First-principles data

crystal & symmetry & experimental value & method & ΔE$_f$ [eV per atom] \\
\hline
tetragonal cerium tetraboride & P4/mbm, #127 & - & PBEsol & -0.63 \\
triclinic Li$_5$W$_3$O$_{11}$(OH) & P$\bar{1}$, #2 & - & r²SCAN & -2.28 \\
monoclinic CoNi$_{24}$Bi$_{15}$S$_{16}$ & Pm, #6 & - & r2SCAN+rVV10 & -0.30 \\
rhombohedral GeSi$_4$As & R$\bar{3}$m, #166 & - & r2SCAN+D4 & 0.05 \\
tetragonal K$_3$Al$_{12}$O$_4$N$_{10}$ & I$\bar{4}$m2, #119 & - & r2SCAN+rVV10 & -1.85 \\
Ba2WO3F4 & Cc & - & r2SCAN+rVV10 & -3.50 \\
trigonal arsenic triiodide & P$\bar{3}$, #147 & AsI3 (R-3): formation enthalpy = -13.7 kcal/mol (298 K) & r2SCAN+rVV10 & -0.19 \\
triclinic Sc$_2$Nb$_5$C$_5$ & P$\bar{1}$, #2 & - & r²SCAN & -0.67 \\
monoclinic Sr$_3$Nd$_4$O$_9$ & C2/m, #12 & - & r2SCANh & -3.34 \\
triclinic Cu$_{16}$Zn$_8$Sn$_8$OTe$_7$Se$_{24}$ & P1, #1 & - & HSEsol & -0.47 \\
Hf4HgCd2TlN2 & C2/m & - & LDA & -0.95 \\
Y3Mn2Co4 & I41/amd & - & r²SCAN & -0.09 \\